Simulation summary

DFT-LDA run on CsRb₃Te₂ (space group P4̄m2, no. 115) finished: volume per atom = 49 Å^3/atom
GGA-PBEsol run on TaNi₂Al₃ (space group P4/mmm, no. 123) finished: incompressibility = 172 GPa